| crystal | symmetry | functional | result |
|---|---|---|---|
| Cu3TaS4 | P-43m | optB88-vdW | V/N 19.4 Å³/atom |
| SnCdSe2 | Pmmn | sX-LDA | computed band gap 0.25 eV |